Computed values

Q: What does r²SCAN+rVV10, for the best-conducting or the mean polarisation give for InW2O6 in Fm-3m?
A: The lowest plasmon energy (best-conducting or mean polarization) is 2.45 eV.

Q: What does r²SCAN+D4, for the best-conducting or the mean polarisation give for Y2NH2 in P-3m1 (remark: above a zero of ε1 at 1.56 eV that is too damped to count)?
A: The lowest plasmon energy (best-conducting or mean polarization) is 13.84 eV.